* hcp magnesium metal, ε_[11-20] = +1.5%, uniaxial: DFT (LDA) (remark: doubtful) strain-induced change in total energy -0.390 meV per atom
* cubic STO (Pm-3m), ε_[001] = -1%, uniaxial: DFT-PBEsol strain-induced change in total energy 1.235 meV per atom, uniaxial stress (tension positive) -3.145 GPa
* trigonal Na2LiF3 (P-3m1), under biaxial strain of +2% in the (0001) plane: PBEsol+D3(BJ) strain-induced change in total energy 3.062 meV per atom, average in-plane stress (σ_xx + σ_yy)/2 (tensile > 0) 2.208 GPa
* trigonal In3GaAl2N6 (P3m1), ε_[1-100] = +0.75%, uniaxial: PET-MAD-S 1.6+D3(BJ) (machine-learned potential) strain-induced change in total energy 0.445 meV per atom, uniaxial stress (tension positive) 1.545 GPa
* Ba3SrTa2O9 (P-3m1), -4.5% biaxial strain in the (0001) plane, other dimensions held: DFT (LDA) strain-induced change in total energy 69.06 meV per atom, average in-plane stress (σ_xx + σ_yy)/2 (tensile > 0) -17.86 GPa
* Hf4Co7Ge6 (Im-3m), -2.4% biaxial strain in the (110) plane: DFT-PBEsol strain-induced change in total energy 20.63 meV per atom, average in-plane stress (σ_xx + σ_yy)/2 (tensile > 0) -10.44 GPa
* WMoS2Se2 (P-6m2), -1.5% biaxial strain in the (0001) plane: PBE+D3(BJ) strain-induced change in total energy 7.240 meV per atom, average in-plane stress (σ_xx + σ_yy)/2 (tensile > 0) -4.133 GPa
* cubic CdGa2S4 (cadmium thiogallate) (Fd-3m), ε_[001] = -2.4%, uniaxial: DFT-PBEsol strain-induced change in total energy 1.317 meV per atom, uniaxial stress (tension positive) -0.823 GPa